DFT results

Within DD-PBE0, interstitial H at the (101) twin boundary in monoclinic HfO2 (charge -1, one solute atom per 0.82 nm²) (remark: not checked against measurements; no finite-size charge correction) is found to have an energy of the solute at its most stable segregation site minus that at an interstitial site in bulk HfO2 of -0.43 eV.